DFT results

According to PBEsol+SOC, Ag2Te2Se in C2/m, No. 12 (+1.2% shear strain between [100] and [010]) has a calculated electronic band gap of 0.0 eV.
Experimentally, unstrained BeO (P63mc) has a band gap of 10.6 eV. At the DFT-HSE06 level, wurtzite BeO in P63mc, No. 186 (-2% biaxial strain in the (10-10) plane) shows a calculated electronic band gap of 9.9 eV.